Calculated properties

According to DFT (PBEsol), Na7BiO6 (R3) (remark: doubtful) has a hole mass (harmonic mean over directions) of 7.916 m_e.